Calculated properties

Ba2FeO2F2 (No. 139)
functional: PBEsol+SOC
net magnetization: 0.50 Bohr magnetons per atom

Ni4Au (No. 166)
functional: LDA
net magnetization: 0.45 Bohr magnetons per atom

YbMn2Sb2 (No. 164)
functional: PBEsol+SOC
remark: not the ground state; 4f moments left out
net magnetization: 1.81 Bohr magnetons per atom

InGa3TiSb5 (R3m)
functional: GGA-PBEsol
net magnetization: 0.10 Bohr magnetons per atom

CrAsSiO (No. 129)
functional: AM05
net magnetization: 0.00 Bohr magnetons per atom

FeBe3 (P4/mmm), +1.6% uniaxial strain along [110]
functional: HSE06
remark: not the ground state; doubtful: it relaxed to a cell whose proportions differ from the given one's by over 8%
net magnetization: 0.00 Bohr magnetons per atom

ScCo4Zn (F-43m), +4.5% uniaxial strain along [111]
functional: LDA
net magnetization: 0.71 Bohr magnetons per atom

HfCrC (P3m1)
functional: GGA-PBEsol
net magnetization: 0.22 Bohr magnetons per atom

B20 CrGe
functional: r²SCAN
net magnetization: 0.97 Bohr magnetons per atom

HfTiFe10 (No. 12)
functional: r²SCAN
remark: doubtful
net magnetization: 1.81 Bohr magnetons per atom

TiCo2Ge (No. 225)
functional: WC
net magnetization: 0.50 Bohr magnetons per atom
experiment: saturation moment per atom 0.485 μB (L2_1)

B2 MnPd (Pm-3m), +2.4% biaxial strain in the (001) plane, other dimensions held
functional: r²SCAN
remark: not the ground state
net magnetization: 2.31 Bohr magnetons per atom

VInF3 (No. 221), biaxially strained by -3% in the (111) plane
functional: r²SCAN
net magnetization: 0.00 Bohr magnetons per atom

Mn4Al3Si (No. 123), biaxially strained by +0.75% in the (001) plane
functional: GGA-PBEsol
net magnetization: 0.76 Bohr magnetons per atom

TiReS3Se (No. 156)
functional: GGA-PBEsol
net magnetization: 0.10 Bohr magnetons per atom

Co3CuAl2 (No. 99), biaxially strained by +1.5% in the (001) plane
functional: GGA-PBEsol
net magnetization: 0.42 Bohr magnetons per atom

MnNi5 (No. 10)
functional: optB88-vdW
net magnetization: 0.99 Bohr magnetons per atom

RuAg (No. 156)
functional: LDA
net magnetization: 0.00 Bohr magnetons per atom

ilmenite-type ZnMnO3
functional: GAM
net magnetization: 0.60 Bohr magnetons per atom

FeCo4Mn (No. 191), +2.4% strain applied along the [0001] axis
functional: OFR2
remark: doubtful
net magnetization: 0.70 Bohr magnetons per atom

MoCdInF6 (No. 149)
functional: PBEsol+SOC
net magnetization: 0.33 Bohr magnetons per atom

Sr2FeAgO6 (R-3)
functional: GGA-PBEsol
net magnetization: 0.35 Bohr magnetons per atom

full-Heusler MnCo2Ge, +1.6% strain applied along the [111] axis
functional: OFR2
net magnetization: 1.25 Bohr magnetons per atom
experiment: unstrained MnCo2Ge (Fm-3m): saturation moment per atom 1.33 μB (bulk)

MoCo3 (Pmmn)
functional: r²SCAN
net magnetization: 0.50 Bohr magnetons per atom